DFT results

Q: What does r2SCAN+D3(BJ)-ATM give for the O_N defect in cubic ZrN (1 in 27)?
A: The average DOS within approximately ±0.4 eV of the Fermi level is 0.319 states/eV per atom.

Task: estimate the M06-SX result for the Au_Pt defect (site 2 of 3) in tetragonal V₄MoPt₅ (P4/mmm) (20% Au).
Answer: average DOS within approximately ±0.4 eV of the Fermi level 0.380 states/eV per atom

Task: estimate the BEEF-vdW result for monoclinic Ga₃B₁₅P₁₆O₂ (Cm) (close pair).
Answer: average DOS within approximately ±0.4 eV of the Fermi level 0.044 states/eV per atom

Task: estimate the HISS result for Ir4Al3Sn3 (P2/m).
Answer: average DOS within approximately ±0.4 eV of the Fermi level 0.224 states/eV per atom

Q: What does HSE give for the Y_La defect in hexagonal LaTiGe₃ (P6₃/mmc) (1 in 6)?
A: The average DOS within approximately ±0.4 eV of the Fermi level is 0.222 states/eV per atom.

Task: estimate the MS1 result for the Sn_Mg defect (13-fold site) in monoclinic Mg₄CuIn (C2/c) (1 in 16).
Answer: average DOS within approximately ±0.4 eV of the Fermi level 0.376 states/eV per atom

Task: estimate the HSE result for a neutral H interstitial in Y7Pt3 (P63mc) (40-atom cell) (remark: doubtful: the cells may differ in a second way, such as a distortion that only some of them made, so their differences needn't come from the stated change).
Answer: average DOS within approximately ±0.4 eV of the Fermi level 0.997 states/eV per atom

Q: What does GGA-PBEsol give for Zn substituting for Ni (next to 8 Ni and 4 V) in V4Ni5 (I4/mmm) (1 in 15)?
A: The average DOS within approximately ±0.4 eV of the Fermi level is 1.130 states/eV per atom.